First-principles data

| compound | symmetry | system | method | remark | ω_max(Γ) [cm-1] |
|---|---|---|---|---|---|
| BaV2O5 (barium vanadium oxide) | C2/m | - | PET-OMat-S (machine-learned potential) | without LO-TO splitting | 883 |
| intermetallic W2Ru7Ni | P3m1 | - | SevenNet-0 (machine-learned potential) | without LO-TO splitting | 264 |
| AgMnZnAsTe4 | I-4 | - | PET-OMat-S (machine-learned potential) | without LO-TO splitting | 182 |
| Hg6S4SeTe | P3m1 | - | PET-OMat-S (machine-learned potential) | without LO-TO splitting | 264 |
| intermetallic NbRuCo | P63/mmc | - | PBEsol | without LO-TO splitting | 259 |
| C38H40Cl6N6O2S2 | P-1 | at 2 GPa | r²SCAN+D3(BJ) | doubtful: the cell isn't fully relaxed; without LO-TO splitting | 3204 |
| HfTiTa2Si4 | Pmmm | - | MACE-MPA-0 (machine-learned potential) | without LO-TO splitting | 379 |
| Li6AsBi | P-6m2 | - | LDA | without LO-TO splitting | 470 |